one H2 molecule on free-standing graphene with a divacancy whose 4 rim atoms are replaced by O by transition-state theory on RPBE-D3(0) on r2SCAN+rVV10 geometries (remark: not checked against measurements; rough, by a factor of ten or more; no tunnelling) => log10 k (through-sheet barrier-crossing rate k in s⁻¹ per opening, from gas at 1 bar, 25 °C) -33.1, log10 k (through-sheet barrier-crossing rate k in s⁻¹ per opening, from gas at 1 bar, 400 °C) -11.0